Calculated properties

Si(111) surface with each topmost Si atom capped by one CH₃, O atom (in HO2Ru; bonded to Ru, and to 2 Si of the surface) of reacted RuO4 (split into HORu (with H from the slab, on C) and 3 × O (on Si)), surface coverage 0.87 nm⁻² by r²SCAN ΔSCF on r²SCAN+rVV10 geometries (remark: its lab check passed, but had no case like this; other products may be lower) → BE(O 1s) relative to E_vac of the surface prior to adsorption (single-line experimental calibration) 535.84 eV
GaN(0001) with 0.75 ML OH and 0.25 ML H₂O together capping every top Ga atom, surface O atom (bonded to Ga, and to Si of the adsorbate; level with the adsorbate-free surface's top heavy atom) beside the adsorbed product of the step O-H* + SiH3(NiPr2) → O-SiH3* + HNiPr2, surface coverage 0.95 nm⁻² by r²SCAN ΔSCF on r²SCAN+rVV10 geometries (remark: its lab check passed, but had no case like this; the slab has an unscreened polarization field; the surface is metastable, as it has a lower form; the slab's own field lowers the top's lines by roughly 0.2 eV against the substrate's; the product may have lower forms) → BE(O 1s) relative to E_vac of the surface prior to adsorption (single-line experimental calibration) 535.61 eV
hydroxylated monoclinic ZrO2(-111), with 4.5 bridging OH per nm², surface O atom (bonded to 3 Zr, and to Si of the adsorbate; 0.8 Å below the adsorbate-free surface's top heavy atom) beside intact adsorbed Si(OEt)4, coverage 0.75 per nm² by HSE06 ΔSCF on r²SCAN+rVV10 geometries (remark: its lab check passed, but had no case like this; a bond of the surface opens) → BE(O 1s) relative to E_vac of the surface prior to adsorption (single-line experimental calibration) 535.59 eV, ΔE_B(O 1s) relative to the substrate line 0.95 eV
Pt(111) with one fcc-bound O atom per four top-layer Pt atoms (2×2 periodicity), O atom (in C2H3O; bonded to C, and to Pt of the surface) of reacted acetic acid (split into C2H3O (on O and Pt) and OH (on Pt)), surface coverage 0.94 nm⁻² by r²SCAN ΔSCF on r²SCAN+rVV10 geometries (remark: other products may be lower) → BE(O 1s) relative to the Fermi edge with single-line experimental calibration 530.83 eV
hydroxylated α-Al₂O₃(0001) slab carrying 15.3 bridging OH groups per square nanometer of surface, surface O atom (bonded to H and 2 Al, and to Co of the adsorbate; donating an H bond to O; 0.1 Å above the adsorbate-free surface's top heavy atom; one of 2 alike) beside the adsorbed product of the step O-H* + CoCp2 → O-Co(C5H5)* + CpH, surface coverage 0.73 nm⁻² by r²SCAN ΔSCF on r²SCAN+rVV10 geometries (remark: its lab check passed, but had no case like this; the program warned about the relaxation's electronic state; the product may have lower forms) → BE(O 1s) relative to E_vac of the surface prior to adsorption (single-line experimental calibration) 535.59 eV, ΔE_B(O 1s) relative to the substrate line 1.35 eV, initial-state part of BE(O 1s) − BE(substrate O 1s) 0.88 eV, final-state contribution to the O 1s core-level shift relative to the substrate peak 0.47 eV
hydroxylated monoclinic HfO₂ (-111) facet with 2.3 terminal OH and 2.3 μ-OH groups per nm², surface O atom (bonded to 3 Hf, and to Zn of the adsorbate; 1.4 Å below the adsorbate-free surface's top heavy atom) beside intact adsorbed ZnMe2, surface coverage 0.76 nm⁻² by r²SCAN ΔSCF on r²SCAN+rVV10 geometries (remark: its lab check passed, but had no case like this) → BE(O 1s) relative to E_vac of the surface prior to adsorption (single-line experimental calibration) 534.95 eV, ΔE_B(O 1s) relative to the substrate line -0.26 eV, initial-state part of BE(O 1s) − BE(substrate O 1s) -0.24 eV, final-state contribution to the O 1s core-level shift relative to the substrate peak -0.02 eV
hydroxylated wz-ZnO(0001) (5.6 μ-OH nm⁻²), surface O atom (bonded to H and Zn; accepting an H bond from O; 0.2 Å above the adsorbate-free surface's top heavy atom) beside the adsorbed product of the step O-H* + SnBr4 → O-SnBr3* + HBr, surface coverage 0.92 nm⁻² by PBEsol ΔSCF on r²SCAN+rVV10 geometries (remark: its lab check passed, but had no case like this; the slab has an unscreened polarization field; the slab's own field lowers the top's lines by roughly 0.2 eV against the substrate's; the product may have lower forms) → BE(O 1s) relative to E_vac of the surface prior to adsorption (single-line experimental calibration) 534.37 eV, ΔE_B(O 1s) relative to the substrate line 0.84 eV
(101) surface of α-cristobalite SiO₂ with a single-silanol density of 4.9 nm⁻², surface O atom (bonded to Si, and to Zn of the adsorbate; 0.4 Å below the adsorbate-free surface's top heavy atom) beside the adsorbed product of the step O-ZnCl* + H → O-Zn* + HCl (earlier: ZnCl2 binds at O-H and loses Cl as HCl), surface coverage 0.61 nm⁻² by HSE06 ΔSCF on r²SCAN+rVV10 geometries (remark: its lab check passed, but had no case like this; the product may have lower forms) → BE(O 1s) relative to E_vac of the surface prior to adsorption (single-line experimental calibration) 536.28 eV, ΔE_B(O 1s) relative to the substrate line -1.67 eV
monoclinic HfO2(010) between Mo(110) electrodes with 5.6 more O per nm², O atom (bonded to 3 Hf at 2.06 to 2.17 Å and 1 Mg at 2.28 Å; bonded to the added Mg; 4.4 Å into the monoclinic HfO2(010) from the electrode's outer plane) at Mg on Hf's site (3.2 Å into the monoclinic HfO2(010) from the electrode's outer plane) in a stack by PBEsol ΔSCF on r²SCAN geometries (remark: atoms' shifts narrowly missed their lab check; one small model of the interface; the oxide's binding energies are probably too high) → O 1s XPS peak position in binding energy (E_F = 0, calibrated to one measured peak) 530.85 eV
amorphous Al₂O₃ layer between (001)-oriented TaN electrodes, O atom (bonded to 2 Al at 1.70 to 1.74 Å with an angle of 126°; 4.0 Å into the amorphous Al2O3 from the electrode's outer plane) in a stack by r²SCAN ΔSCF (remark: atoms' shifts narrowly missed their lab check; one small model of the interface; the stack has a lower, rebuilt form; the oxide's binding energies are probably too high) → O 1s XPS peak position in binding energy (E_F = 0, calibrated to one measured peak) 531.83 eV
hydroxylated (001) surface of anatase TiO₂ with 4.7 terminal OH groups per nm², O atom (in C6H18N3O3Ti; bonded to O and C, and to Ti of the surface) of the adsorbed product of the step O-Ti(NMe2)3* + O3 → O-Ti(NMe2)2(NMeCH2-OOOH)* (earlier: Ti(NMe2)4 binds at O-H and loses NMe2 as HNMe2), surface coverage 0.78 nm⁻² by PBEsol ΔSCF on r²SCAN+rVV10 geometries (remark: its lab check passed, but had no case like this; the real surface's full reconstruction is left out; the product may have lower forms; less sure, as electrons probably drifted into a level that the hole pulls down) → BE(O 1s) relative to E_vac of the surface prior to adsorption (single-line experimental calibration) 538.66 eV, ΔE_B(O 1s) relative to the substrate line 2.98 eV
bare diamond(100) with an (2×1) reconstruction of symmetric dimers, O atom (in C5H7O2; bonded to 2 C) of reacted acetylacetone (enol) (split into C5H7O2 (on C) and H (on C)), surface coverage 0.99 nm⁻² by PBEsol ΔSCF on r²SCAN+rVV10 geometries (remark: other products may be lower) → BE(O 1s) relative to E_vac of the surface prior to adsorption (single-line experimental calibration) 537.53 eV